Within LDA, ordered Hf₄.₅Ti₀.₅In in P4/mmm, tetragonal is found to have a DOS near EF (about ±0.4 eV) of 1.104 states/eV per atom.
Au on the Ni site in NiAgCu₂ in P4/mmm, tetragonal (1/8 substitution) was studied in HISS, where its DOS near EF (about ±0.4 eV) equals 0.257 states/eV per atom.
rhombohedral perovskite lanthanum cobaltate was studied in PBEsol, where its DOS near EF (about ±0.4 eV) equals 0.696 states/eV per atom.
In on the Pd site in NbPd₂ in Immm, orthorhombic (1/18 substitution) was studied in r2SCAN, where its DOS near EF (about ±0.4 eV) equals 0.572 states/eV per atom.
Within PBEsol, CrPdAu₂ in P4/mmm, tetragonal is found to have a DOS near EF (about ±0.4 eV) of 0.670 states/eV per atom, a spin polarization ratio near the Fermi energy of 80.34 %, a VRH shear modulus G of 52.88 GPa, a polycrystalline Young's modulus (Hill) of 143.9 GPa, a C11 of 220.6 GPa and a C12 of 139.8 GPa.
Au on the Cu site in PtAgCu₂ in I4/mmm, tetragonal (1/16 substitution) was studied in r2SCAN, where its DOS near EF (about ±0.4 eV) equals 0.286 states/eV per atom.
Within PBEsol, MgScCo₄B₄ in P4/mmm, tetragonal is found to have a DOS near EF (about ±0.4 eV) of 0.432 states/eV per atom.
MgLa2Si2 in P4/mbm was studied in BEEF-vdW, where its DOS near EF (about ±0.4 eV) equals 0.430 states/eV per atom.
Within AM05, a neutral Cu self-interstitial in Au₅Ag₂Cu in C2/m, monoclinic (32-atom simulation cell) is found to have a DOS near EF (about ±0.4 eV) of 0.298 states/eV per atom.
Within PBEsol, CsCl-type rhodium aluminide is found to have a DOS near EF (about ±0.4 eV) of 0.349 states/eV per atom.
Within r2SCAN, Ni on the Co site (site 4 of 4) in Mo₂Ru₃Co₂ in P3m1, trigonal (Ni doping level: 25%) is found to have a DOS near EF (about ±0.4 eV) of 0.939 states/eV per atom, a spin polarization ratio near the Fermi energy of -19.34 %, a total spin moment per cell of 6.046 μ_B and a maximum atom-resolved spin moment of 2.033 μ_B.
ordered VW₂.₅Mo₂.₅ in C2/m, monoclinic was studied in r²SCAN+SOC, where its DOS near EF (about ±0.4 eV) equals 0.451 states/eV per atom.